Computed values

Compound  Space group  Case  Functional  Remark  Calculated band gap [eV]  measured
LiPd2Zn  Fm-3m  -  HSE06 hybrid DFT  -  0.00  -
Sn₂H₂Cl₄  P2₁/c, No. 14  at 2 GPa  rev-vdW-DF2  -  3.06  -
ordered Hg₀.₅Cd₀.₅S₀.₇₅Te₀.₂₅  P4mm, No. 99  -  HSE06 hybrid DFT  -  0.00  -
Ti₃Si₅C₈  P3m1, No. 156  +2% biaxial strain in the (11-20) plane  HSE06 hybrid DFT  -  1.36  -
Pt2SnSi2  P63/mmc  -  HSE03+SOC  -  0.00  -
NbMo2PtTe8  P2/m  -  rev-vdW-DF2+SOC  -  0.00  -
AgCuHgZrS4  I-4  -  r2SCAN meta-GGA  -  0.76  -
AlFeU  P6̄2m, No. 189  -  DFT-LDA  -  0.00  -
LiAgAl2Sn2Se8  Imm2  -  r2SCAN meta-GGA  -  0.41  -
SnC  R3m, No. 160  -  TM  -  0.79  -
Si₂CGe  C2/m, No. 12  -  DFT-LDA  doubtful: a label or description may not fit the structure that was computed  0.00  -
Ga₂HgZnBa  Imm2, No. 44  -  HSE06 hybrid DFT  -  0.00  -
YC  Cmcm, No. 63  -  SOGGA11  -  0.00  -
Ag₂O  Pnma, No. 62  -  AM05  -  0.00  Ag2O (Pn-3m): band gap = 1.46 eV
BaBiF6  R-3m  -  PBEsol+D3  -  0.00  -
Pb₂HgBa₄  R3̄m, No. 166  -  M06-HF  -  4.39  -
α-tetrathiafulvalene (C₆H₄S₄)  P2₁/c, No. 14  -  PBEsol+D3(BJ)  -  1.26  -
ordered AlP₀.₅As₀.₅  I4̄2d, No. 122  -  DD-RSH-CAM  -  2.24  -
CdPbBiSb  I212121  -  HSE06 hybrid DFT  -  0.00  -
C₁₂H₄P₂Se₂  P1̄, No. 2  -  HSEsol  -  1.35  -
Pd₆FeSb  P4/mmm, No. 123  -  LDA (VWN)  -  0.00  -
Ga4Al3P6As  R3m  +1% biaxial strain in the (10-10) plane, other dimensions held  r2SCAN meta-GGA  -  1.65  -
TiNbAl6  Cmme  -  r2SCAN meta-GGA  -  0.00  -
AlNi₄U  F4̄3m, No. 216  +1% biaxial strain in the (001) plane  DFT (PBEsol)  -  0.00  -